crystal	system	functional	remark	result
gaseous ZnMe(O2CH)	name: (formato)(methyl)zinc	binary-encounter-Bethe (BEB) theory on G0W0 levels//ωB97X-D3(BJ)	not checked against measurements	k_iz (Maxwellian, T_e = 2 eV) 1.6e-16 m³/s; k_iz (Maxwellian, T_e = 3 eV) 1.5e-15 m³/s; k_iz (Maxwellian, T_e = 5 eV) 1.1e-14 m³/s; k_iz (Maxwellian, T_e = 10 eV) 6.3e-14 m³/s
gaseous n-C6H14	name: hexane	binary-encounter-Bethe (BEB) theory on G0W0 levels//ωB97X-D3(BJ)	not checked against measurements	k_iz (Maxwellian, T_e = 2 eV) 2.5e-16 m³/s; k_iz (Maxwellian, T_e = 3 eV) 2.6e-15 m³/s; k_iz (Maxwellian, T_e = 5 eV) 2e-14 m³/s; k_iz (Maxwellian, T_e = 10 eV) 1.2e-13 m³/s
gaseous Si(OH)2	name: dihydroxosilicon	binary-encounter-Bethe (BEB) theory on G0W0 levels//ωB97X-D3(BJ)	not checked against measurements	k_iz (Maxwellian, T_e = 2 eV) 1.9e-16 m³/s; k_iz (Maxwellian, T_e = 3 eV) 1.5e-15 m³/s; k_iz (Maxwellian, T_e = 5 eV) 9.4e-15 m³/s; k_iz (Maxwellian, T_e = 10 eV) 4.8e-14 m³/s
gaseous W(NtBu)(NMe2)	name: (tert-butylimido)(dimethylamido)tungsten	binary-encounter-Bethe (BEB) theory on G0W0 levels//ωB97X-D3(BJ)	not checked against measurements; a ground state's spin is unsure	k_iz (Maxwellian, T_e = 2 eV) 1.7e-15 m³/s; k_iz (Maxwellian, T_e = 3 eV) 1e-14 m³/s; k_iz (Maxwellian, T_e = 5 eV) 5.2e-14 m³/s; k_iz (Maxwellian, T_e = 10 eV) 2.3e-13 m³/s
gaseous InHF	name: fluorohydridoindium	binary-encounter-Bethe (BEB) theory on G0W0 levels//ωB97X-D3(BJ)	not checked against measurements	k_iz (Maxwellian, T_e = 2 eV) 1.9e-16 m³/s; k_iz (Maxwellian, T_e = 3 eV) 1.3e-15 m³/s; k_iz (Maxwellian, T_e = 5 eV) 7.8e-15 m³/s; k_iz (Maxwellian, T_e = 10 eV) 3.9e-14 m³/s
gaseous GaCl3(thf)	name: trichloro(tetrahydrofuran)gallium	binary-encounter-Bethe (BEB) theory on G0W0 levels//ωB97X-D3(BJ)	not checked against measurements	k_iz (Maxwellian, T_e = 2 eV) 4.2e-16 m³/s; k_iz (Maxwellian, T_e = 3 eV) 4.1e-15 m³/s; k_iz (Maxwellian, T_e = 5 eV) 3e-14 m³/s; k_iz (Maxwellian, T_e = 10 eV) 1.6e-13 m³/s
gaseous TaClBr3	name: tribromochlorotantalum	binary-encounter-Bethe (BEB) theory on G0W0 levels//ωB97X-D3(BJ)	not checked against measurements	k_iz (Maxwellian, T_e = 2 eV) 7.8e-16 m³/s; k_iz (Maxwellian, T_e = 3 eV) 5.8e-15 m³/s; k_iz (Maxwellian, T_e = 5 eV) 3.5e-14 m³/s; k_iz (Maxwellian, T_e = 10 eV) 1.7e-13 m³/s
gaseous RhCp(C2Me2)	name: (2-butyne)(cyclopentadienyl)rhodium	binary-encounter-Bethe (BEB) theory on G0W0 levels//ωB97X-D3(BJ)	not checked against measurements	k_iz (Maxwellian, T_e = 2 eV) 1.8e-15 m³/s; k_iz (Maxwellian, T_e = 3 eV) 1.1e-14 m³/s; k_iz (Maxwellian, T_e = 5 eV) 5.5e-14 m³/s; k_iz (Maxwellian, T_e = 10 eV) 2.4e-13 m³/s
gaseous GaCl2(hfac)	name: dichloro(hexafluoroacetylacetonato)gallium	binary-encounter-Bethe (BEB) theory on Hartree-Fock orbitals with an ωB97M-V threshold	not checked against measurements	k_iz (Maxwellian, T_e = 2 eV) 1.7e-16 m³/s; k_iz (Maxwellian, T_e = 3 eV) 1.9e-15 m³/s; k_iz (Maxwellian, T_e = 5 eV) 1.6e-14 m³/s; k_iz (Maxwellian, T_e = 10 eV) 1.1e-13 m³/s
gaseous TiCl3(OiPr)	name: trichloro(isopropoxo)titanium	binary-encounter-Bethe (BEB) theory on G0W0 levels//ωB97X-D3(BJ)	not checked against measurements	k_iz (Maxwellian, T_e = 2 eV) 3.6e-16 m³/s; k_iz (Maxwellian, T_e = 3 eV) 3.7e-15 m³/s; k_iz (Maxwellian, T_e = 5 eV) 2.8e-14 m³/s; k_iz (Maxwellian, T_e = 10 eV) 1.6e-13 m³/s
gaseous CuCp(C2Me2)	name: (2-butyne)(cyclopentadienyl)copper	binary-encounter-Bethe (BEB) theory on Hartree-Fock orbitals with an ωB97M-V threshold	not checked against measurements	k_iz (Maxwellian, T_e = 2 eV) 1.4e-15 m³/s
gaseous SiF(OH)2	name: fluorodihydroxosilicon	binary-encounter-Bethe (BEB) theory on G0W0 levels//ωB97X-D3(BJ)	not checked against measurements	k_iz (Maxwellian, T_e = 2 eV) 1.3e-16 m³/s; k_iz (Maxwellian, T_e = 3 eV) 1e-15 m³/s; k_iz (Maxwellian, T_e = 5 eV) 7.4e-15 m³/s; k_iz (Maxwellian, T_e = 10 eV) 4.3e-14 m³/s
gaseous MoCpCl(CO)	name: carbonylchloro(cyclopentadienyl)molybdenum	binary-encounter-Bethe (BEB) theory on G0W0 levels//ωB97X-D3(BJ)	not checked against measurements	k_iz (Maxwellian, T_e = 2 eV) 1.3e-15 m³/s; k_iz (Maxwellian, T_e = 3 eV) 7.8e-15 m³/s; k_iz (Maxwellian, T_e = 5 eV) 4.1e-14 m³/s; k_iz (Maxwellian, T_e = 10 eV) 1.9e-13 m³/s
gaseous SeMe(OSiMe3)	name: methyl(trimethylsiloxo)selenium	binary-encounter-Bethe (BEB) theory on Hartree-Fock orbitals with an ωB97M-V threshold	not checked against measurements	k_iz (Maxwellian, T_e = 2 eV) 6.5e-16 m³/s; k_iz (Maxwellian, T_e = 3 eV) 4.4e-15 m³/s; k_iz (Maxwellian, T_e = 5 eV) 2.7e-14 m³/s; k_iz (Maxwellian, T_e = 10 eV) 1.4e-13 m³/s
gaseous AlHEt	name: ethylhydridoaluminium	binary-encounter-Bethe (BEB) theory on G0W0 levels//ωB97X-D3(BJ)	not checked against measurements	k_iz (Maxwellian, T_e = 2 eV) 6.6e-16 m³/s; k_iz (Maxwellian, T_e = 3 eV) 3.9e-15 m³/s; k_iz (Maxwellian, T_e = 5 eV) 2e-14 m³/s; k_iz (Maxwellian, T_e = 10 eV) 8.7e-14 m³/s
gaseous Zn(OEt)2	name: diethoxozinc	binary-encounter-Bethe (BEB) theory on G0W0 levels//ωB97X-D3(BJ)	not checked against measurements	k_iz (Maxwellian, T_e = 2 eV) 3.3e-16 m³/s; k_iz (Maxwellian, T_e = 3 eV) 2.9e-15 m³/s; k_iz (Maxwellian, T_e = 5 eV) 2e-14 m³/s; k_iz (Maxwellian, T_e = 10 eV) 1.1e-13 m³/s
gaseous Mo(NtBu)2H	name: bis(tert-butylimido)hydridomolybdenum	binary-encounter-Bethe (BEB) theory on G0W0 levels//ωB97X-D3(BJ)	not checked against measurements	k_iz (Maxwellian, T_e = 2 eV) 1.2e-15 m³/s; k_iz (Maxwellian, T_e = 3 eV) 8.4e-15 m³/s; k_iz (Maxwellian, T_e = 5 eV) 5e-14 m³/s; k_iz (Maxwellian, T_e = 10 eV) 2.5e-13 m³/s
gaseous ZrCl2I	name: dichloroiodozirconium	binary-encounter-Bethe (BEB) theory on G0W0 levels//ωB97X-D3(BJ)	not checked against measurements	k_iz (Maxwellian, T_e = 2 eV) 6.8e-16 m³/s; k_iz (Maxwellian, T_e = 3 eV) 5.1e-15 m³/s; k_iz (Maxwellian, T_e = 5 eV) 3e-14 m³/s; k_iz (Maxwellian, T_e = 10 eV) 1.4e-13 m³/s
gaseous In(SH)2	name: bis(sulfanyl)indium	binary-encounter-Bethe (BEB) theory on G0W0 levels//ωB97X-D3(BJ)	not checked against measurements	k_iz (Maxwellian, T_e = 2 eV) 7.5e-16 m³/s; k_iz (Maxwellian, T_e = 3 eV) 4.9e-15 m³/s; k_iz (Maxwellian, T_e = 5 eV) 2.6e-14 m³/s; k_iz (Maxwellian, T_e = 10 eV) 1.1e-13 m³/s
gaseous SbCl2(OtBu)	name: (tert-butoxo)dichloroantimony	binary-encounter-Bethe (BEB) theory on Hartree-Fock orbitals with an ωB97M-V threshold	not checked against measurements	k_iz (Maxwellian, T_e = 2 eV) 4e-16 m³/s; k_iz (Maxwellian, T_e = 3 eV) 3.7e-15 m³/s; k_iz (Maxwellian, T_e = 5 eV) 2.6e-14 m³/s; k_iz (Maxwellian, T_e = 10 eV) 1.5e-13 m³/s
gaseous InMe2(CH2tBu)	name: dimethyl(neopentyl)indium	binary-encounter-Bethe (BEB) theory on G0W0 levels//ωB97X-D3(BJ)	not checked against measurements	k_iz (Maxwellian, T_e = 2 eV) 7.2e-16 m³/s; k_iz (Maxwellian, T_e = 3 eV) 5.6e-15 m³/s; k_iz (Maxwellian, T_e = 5 eV) 3.6e-14 m³/s; k_iz (Maxwellian, T_e = 10 eV) 1.9e-13 m³/s
gaseous Al(NEt2)2	name: bis(diethylamido)aluminium	binary-encounter-Bethe (BEB) theory on G0W0 levels//ωB97X-D3(BJ)	not checked against measurements	k_iz (Maxwellian, T_e = 2 eV) 1.4e-15 m³/s; k_iz (Maxwellian, T_e = 3 eV) 8.9e-15 m³/s; k_iz (Maxwellian, T_e = 5 eV) 5e-14 m³/s; k_iz (Maxwellian, T_e = 10 eV) 2.4e-13 m³/s
gaseous In(acac)	name: (acetylacetonato)indium	binary-encounter-Bethe (BEB) theory on Hartree-Fock orbitals with an ωB97M-V threshold	not checked against measurements	k_iz (Maxwellian, T_e = 2 eV) 7.7e-16 m³/s
gaseous WF2Cl2	name: dichlorodifluorotungsten	binary-encounter-Bethe (BEB) theory on G0W0 levels//ωB97X-D3(BJ)	not checked against measurements	k_iz (Maxwellian, T_e = 2 eV) 3e-16 m³/s; k_iz (Maxwellian, T_e = 3 eV) 2.4e-15 m³/s; k_iz (Maxwellian, T_e = 5 eV) 1.6e-14 m³/s; k_iz (Maxwellian, T_e = 10 eV) 8.8e-14 m³/s
gaseous Ru(NMe2)3	name: tris(dimethylamido)ruthenium	binary-encounter-Bethe (BEB) theory on G0W0 levels//ωB97X-D3(BJ)	not checked against measurements	k_iz (Maxwellian, T_e = 2 eV) 2.3e-15 m³/s; k_iz (Maxwellian, T_e = 3 eV) 1.3e-14 m³/s; k_iz (Maxwellian, T_e = 5 eV) 6.2e-14 m³/s; k_iz (Maxwellian, T_e = 10 eV) 2.7e-13 m³/s
gaseous InMe2(NEt2)	name: (diethylamido)dimethylindium	binary-encounter-Bethe (BEB) theory on G0W0 levels//ωB97X-D3(BJ)	not checked against measurements	k_iz (Maxwellian, T_e = 2 eV) 9.3e-16 m³/s; k_iz (Maxwellian, T_e = 3 eV) 6.3e-15 m³/s; k_iz (Maxwellian, T_e = 5 eV) 3.7e-14 m³/s; k_iz (Maxwellian, T_e = 10 eV) 1.9e-13 m³/s
gaseous La(NCO)3	name: tris(isocyanato)lanthanum	binary-encounter-Bethe (BEB) theory on G0W0 levels//ωB97X-D3(BJ)	not checked against measurements	k_iz (Maxwellian, T_e = 2 eV) 3.3e-16 m³/s; k_iz (Maxwellian, T_e = 3 eV) 3e-15 m³/s; k_iz (Maxwellian, T_e = 5 eV) 2.1e-14 m³/s; k_iz (Maxwellian, T_e = 10 eV) 1.2e-13 m³/s
gaseous TeBr2	name: tellurium dibromide	binary-encounter-Bethe (BEB) theory on G0W0 levels//ωB97X-D3(BJ)	not checked against measurements	k_iz (Maxwellian, T_e = 2 eV) 7.8e-16 m³/s; k_iz (Maxwellian, T_e = 3 eV) 5.3e-15 m³/s; k_iz (Maxwellian, T_e = 5 eV) 2.9e-14 m³/s; k_iz (Maxwellian, T_e = 10 eV) 1.3e-13 m³/s
gaseous OsCp2	name: bis(cyclopentadienyl)osmium	binary-encounter-Bethe (BEB) theory on G0W0 levels//ωB97X-D3(BJ)	not checked against measurements	k_iz (Maxwellian, T_e = 2 eV) 2.8e-15 m³/s; k_iz (Maxwellian, T_e = 3 eV) 1.5e-14 m³/s; k_iz (Maxwellian, T_e = 5 eV) 6.8e-14 m³/s; k_iz (Maxwellian, T_e = 10 eV) 2.8e-13 m³/s
gaseous MoO2Br2	name: dibromodioxomolybdenum	binary-encounter-Bethe (BEB) theory on G0W0 levels//ωB97X-D3(BJ)	not checked against measurements	k_iz (Maxwellian, T_e = 2 eV) 2.6e-16 m³/s; k_iz (Maxwellian, T_e = 3 eV) 2.6e-15 m³/s; k_iz (Maxwellian, T_e = 5 eV) 1.9e-14 m³/s; k_iz (Maxwellian, T_e = 10 eV) 1e-13 m³/s
gaseous Ru(acac)2(CO)2	name: bis(acetylacetonato)dicarbonylruthenium	binary-encounter-Bethe (BEB) theory on G0W0 levels//ωB97X-D3(BJ)	not checked against measurements	k_iz (Maxwellian, T_e = 2 eV) 1.4e-15 m³/s; k_iz (Maxwellian, T_e = 3 eV) 9.7e-15 m³/s; k_iz (Maxwellian, T_e = 5 eV) 5.8e-14 m³/s; k_iz (Maxwellian, T_e = 10 eV) 3e-13 m³/s
gaseous SiMe(OEt)3	name: triethoxy(methyl)silane	binary-encounter-Bethe (BEB) theory on G0W0 levels//ωB97X-D3(BJ)	not checked against measurements	k_iz (Maxwellian, T_e = 2 eV) 4.2e-16 m³/s; k_iz (Maxwellian, T_e = 3 eV) 4.1e-15 m³/s; k_iz (Maxwellian, T_e = 5 eV) 3.1e-14 m³/s; k_iz (Maxwellian, T_e = 10 eV) 1.8e-13 m³/s